Crystal & Space group & System & Theory & Remark & Result \\
\hline
pristine Ru(0001) & - & reaction HfCp(OMe)3 → Hf(C5H5)(OMe)2* + OMe* (HfCp(OMe)3 = (cyclopentadienyl)trimethoxohafnium) at a full inhibitor layer of butanethiol (bound by BuSH → C4H9S* + ½ H2; 5.7 per nm²), 1.57 nm² periodic slab model & r2SCAN+rVV10 & not checked against measurements; a structure isn't fully relaxed; from a constrained structure, not a true saddle & E$_{TS}$ relative to the separated reactants 6.35 eV; E$_a$ from the adsorbed state 6.90 eV; inhibitor-induced shift in transition-state energy (inhibited minus uninhibited surface, each at its best site) 8.79 eV \\
S-adsorbed Al(110) (θ = 1.1 S/nm², initially adsorbate-free surface) & - & removal of one surface atom as Al(g), in-plane supercell area: 0.90 nm2 & rev-vdW-DF2//r2SCAN+rVV10 & not checked against measurements; an upper bound & lowest-energy removal cost among the sites examined, any ligands taken off the surface 3.55 eV \\
monoclinic (P21/c) HfO2 with Al on 6.25% of the cation sites and Nb on 6.25% of the cation sites & - & clamped to the polar phase's (001) plane at +2% biaxial strain, in its own lowest orientation, one quasi-random Hf28Al2Nb2O64 cell & r2SCAN+rVV10 & - & average Z*$_{Born}$(Al) 3.48 e; average Z*$_{Born}$(Hf) 5.14 e; average Z*$_{Born}$(Nb) 6.19 e; average Z*$_{Born}$(O) -2.55 e \\
one extra H2O molecule (intact or dissociated into two OH groups) in low-density a-InGaZnO$_4$ (5.53 g/cm³) & - & at a site beside a void where it rests at charge 0 as two hydroxyls, with O bonded to Ga at 1.94 Å, In at 2.27 Å, and O bonded to Zn at 1.94 Å, In at 2.09 Å & HISS & a learned potential made the glass; not checked against measurements, and a related check on crystals missed; one site in one model & ΔE(molecule → 2 OH) -0.70 eV \\
OH-terminated wz-CoO(0001), 5.7 bridge-bonded OH per nm², a model for cobalt's native oxide & - & reaction MoCl5 → MoCl4* + Cl*, 1.40 nm² periodic slab model & optB88-vdW//r2SCAN+rVV10 & r2SCAN+rVV10 missed its lab check on barriers; a higher saddle may lie on the way; a lower path may exist; other bonds change too; this method nearly closes the oxide's gap & E$_{TS}$ relative to the separated reactants -3.96 eV \\
non-crystalline Ga-Zn oxide of metal composition Ga:Zn = 1:5 & - & Zn atom (neighbours O at 1.91, 1.94, 1.97 and 2.02 Å; nearest metal Zn at 2.97 Å; 3.43 Å from the defect) at an O vacancy (charge +1; the missing O was bonded to 2 Ga and 1 Zn; nearest metals Ga at 1.6 Å, Zn at 1.8 Å, Ga at 2.1 Å, Zn at 3.4 Å and Zn at 3.4 Å) & HSE06 on r2SCAN geometries & a learned potential made the glass; this form is never the stable one in HSE06 & atomic s spin population ρ$_s$ in the PAW sphere -0.002 electrons; p-orbital spin population in the atom's PAW sphere -0.002 electrons; atomic d spin population ρ$_d$ within the PAW radius 0.001 electrons \\
electron-induced ion-pair dissociation of gaseous TaCl$_5$(OH$_2$) into H$_2$O⁺ and TaCl$_5$⁻ & - & - & B2GP-PLYP-D3(BJ)//ωB97X-D3(BJ) & not checked against measurements & thermodynamic energy threshold E$_{thr}$ at 0 K 10.74 eV \\
hydroxyl-covered MgO(111) bearing 13.1 bridge-bonded OH per nm² & - & surface Mg atom (bonded to 5 O, and to O of the adsorbate; 1.1 Å below the adsorbate-free surface's top heavy atom; one of 3 alike) beside the adsorbed product of the step OH* + CF3COOH → O2CCF3* + H2O, adsorption density 1.09 nm⁻² & HSE06 ΔSCF on r2SCAN+rVV10 geometries & its lab check passed, but had no case like this; its calibration, in a metal, may not carry over; the product may have lower forms & Mg 2p3/2 core ionization energy (relative to the vacuum level of the surface with no adsorbate, calibrated using one experimental peak) 51.99 eV \\
stage-1 LiC$_6$ & - & single-crystalline, (11$\bar{2}$0) top surface, in-plane current with I ⟂ [0001], specularity parameter p = 0 at all surfaces & r2SCAN + a Boltzmann size-effect model & not checked against measurements; its bulk resistivity comes from a calculation that missed its lab check & electrical resistivity as a 5 nm thin film at 295 K 8.17 micro-ohm cm; electrical resistivity as a 10 nm thin film at 295 K 5.87 micro-ohm cm; electrical resistivity as a 20 nm thin film at 295 K 4.39 micro-ohm cm \\
non-crystalline In–Ga–Zn oxide with [In]:[Ga]:[Zn] = 1:3:6 & - & Ga atom (bonded to 4 O at 1.78 to 1.88 Å), non-defective cell, melt-quench realization 2 & HSE06 on r2SCAN geometries & such values missed their lab check; a learned potential made the glass & gallium-71 quadrupolar coupling C_Q -20.4 MHz \\
w-AlN & - & antisite Al on the N sublattice, charge -1, spin 1/2, about Cs symmetry, nucleus: Al with 3 N at 1.89 to 1.90 Å and 1 Al at 2.25 Å, 2.25 Å from the atom with the most spin & DFT-HSE06 & the isotropic part lacks core polarization & ²⁷Al isotropic hyperfine coupling constant -25.8 MHz; ²⁷Al anisotropic hyperfine constant b (A∥ = a + 2b) -1.04 MHz \\
bare W(110) & - & tetrakis(dimethylamido)hafnium adsorbed on a full inhibitor layer of trimethylamine (bound by NMe3 → C3H8N* + ½ H2; 3.4 per nm²), 1.48 nm² cell, gas at 10 Pa & transition-state theory on optB88-vdW//r2SCAN+rVV10 & not checked against measurements; with estimated vibrations & common logarithm of the fraction of sites occupied by the intact molecule at equilibrium at 250 °C, disregarding reactions -7.8 \\
the aqueous oxidation of the Ge-Si bond of Ge(SiH3)2(OH)-SiH3 (a cluster model of SiGe) by peracetic acid & - & 3 further explicit waters, etchant at 1 mol/L, multistep oxidation & ωB97M-V/SMD//B3LYP-D4 & this method missed its lab check; the vibrations don't confirm a saddle; ωB97M-V's barriers for Ge and SiGe are far above those from measured etch rates & electronic part (gas phase) of the Gibbs activation barrier at 25 °C 11.4 kJ/mol; continuum solvation contribution to ΔG‡ at 25 °C -2.1 kJ/mol; ZPE correction to the activation free energy at 25 °C 4.8 kJ/mol; thermal contribution to the activation enthalpy (excluding zero-point energy) at 25 °C -2.1 kJ/mol; −TΔS contribution to ΔG‡ at 25 °C 60.2 kJ/mol \\
gaseous ClO3F & - & name: fluorotrioxochlorine & ωB97M-V without VV10//ωB97X-D3(BJ) & - & electric dipole moment 0.11 D \\
adsorbed Au cluster of size n = 5 on Cu(111) & - & most stable flat-lying geometry & r2SCAN+rVV10 & - & closest Au···Au contact within the cluster 2.76 angstrom; d$_{min}$ to surface Cu 2.51 angstrom; net Bader charge of the cluster -1.11 e; sum of the Hirshfeld spin moments of the cluster atoms 0.0 μ_B; cluster/support interaction energy with the isolated cluster kept at its adsorbed geometry (positive for attraction) 9.33 eV \\
CO adsorbed on Co/Si-terminated CoSi(100) & - & periodic surface cell of 1.17 square nanometres & optB88-vdW//rev-vdW-DF2 & not checked against measurements; a forced packing, past saturation & average binding energy per adsorbate at 13.7 per nm², with negative meaning bound -0.82 eV; average binding energy per adsorbate at 15.4 per nm², with negative meaning bound -0.54 eV \\
gaseous AlMe(PH3) & - & name: methyl(phosphine)aluminium & CCSD(T)//ωB97X-D3(BJ) & not checked against measurements; more diffuse functions might bind the anion more; the ion is at best metastable & EA_adiab 0.06 eV; anion vertical detachment energy 0.29 eV \\
dissociation of aqueous [Al(C$_5$H$_7$O$_2$)(H$_2$O)$_4$]²⁺ into [Al(C$_5$H$_7$O$_2$)(OH)(H$_2$O)$_3$]⁺ and H⁺ & - & ligand, in any protonation state: acetylacetonate & ωB97M-V/SMD//B3LYP-D4 with 12 explicit outer waters plus a DLPNO-CCSD(T) correction found without them & the same calculation in ωB97M-V/SMD missed its lab check; the method's mean absolute error on like measurements is 1.9 log units & acid ionization constant (pK_a) at 25 °C 7.9 \\
non-crystalline In–Ga–Zn oxide with [In]:[Ga]:[Zn] = 1:2:1 & - & O atom (bonded to 1 In and 2 Ga; 3.64 Å from the defect) (the higher in coupling of 2 such) at interstitial H (charge -1; as a hydroxyl; nearest metals Ga at 2.5 Å, Ga at 2.6 Å, Zn at 2.6 Å, In at 2.8 Å and Ga at 2.8 Å) & LAK on r2SCAN geometries & such values missed their lab check; a learned potential made the glass; it may ionize in a larger cell; metals trap two of the electrons, and in HSE06 such forms are almost never as stable as charge +1 & electric quadrupole coupling constant C_Q of the O-17 nucleus 4.96 MHz \\
the gas-phase dissociation MnO(OH) → MnO + OH & - & - & ωB97M-V//ωB97X-D3(BJ) & not checked against measurements; spin-contaminated & bond dissociation energy (BDE) at 0 K 3.75 eV \\
NiSi & Pnma & F$_\text{i}$ diffusion, fluorine substitutes for and ejects a lattice silicon atom during migration, along [010], where diffusion is fastest, exposed to F$_2$ gas at 1 bar, hypothetical dilute solid solution with no compound formed & PBEsol + harmonic transition-state theory on rescaled r2SCAN geometries and vibrations & not checked against measurements & log₁₀ of the permeability Φ (atoms m⁻¹ s⁻¹) at 100 °C -0.3; log₁₀ of the permeability Φ (atoms m⁻¹ s⁻¹) at 400 °C 7.9; log₁₀ of the permeability Φ (atoms m⁻¹ s⁻¹) at 800 °C 11.8 \\
B$_2$H$_6$ on an otherwise clean Ta(110) surface & - & coverage 0.81 per nm², reacted: split into 2 × BH2 (on Ta) and 2 × H (on Ta), 4 B-H bonds opened & r2SCAN+rVV10 & - & nonlocal dispersion component of E$_{ads}$ -0.36 eV \\
Al(C$_2$H$_5$)$_2$(acac)* → Al(C$_2$H$_5$)$_2$* + acac* on Al$_3$Sc(111) (Al/Sc termination) & - & acac: acetylacetonate & rev-vdW-DF2 & this method puts whole depositions too far uphill & ΔE$_r$ (each adsorbed species calculated separately) -0.15 eV \\
non-crystalline In–Ga–Zn oxide with [In]:[Ga]:[Zn] = 4:2:3 & - & O atom (bonded to 3 In and 1 Ga; 2.64 Å from the defect) at an O vacancy (charge 0; the missing O was bonded to 3 In and 1 Zn; nearest metals Zn at 1.8 Å, In at 2.1 Å, In at 2.6 Å, In at 2.7 Å and Ga at 3.1 Å) & DFT-r2SCAN & such values missed their lab check; a learned potential made the glass & electric quadrupole coupling constant C_Q of the O-17 nucleus 1.58 MHz; electric field gradient asymmetry parameter 0.62 \\